Computed values

## BaAg2Si2 (P4/nmm)
r2SCAN results
unscreened intraband plasma energy: 5.02 eV
lowest of the three principal unscreened plasma energies: 3.60 eV
lowest plasmon excitation energy: 11.82 eV
−Re(ε)/Im(ε) at a wavelength of 633 nm: 0.67
solar absorptance of an opaque sample: 39 %
fraction of daylight transmitted by a 10-nm-thick film: 48 %

## Ba2CuAl (Amm2)
r2SCAN results
unscreened intraband plasma energy: 2.44 eV
lowest of the three principal unscreened plasma energies: 1.82 eV
lowest plasmon excitation energy: 8.10 eV
−Re(ε)/Im(ε) at a wavelength of 633 nm: 0.02
solar absorptance of an opaque sample: 48 %
fraction of daylight transmitted by a 10-nm-thick film: 32 %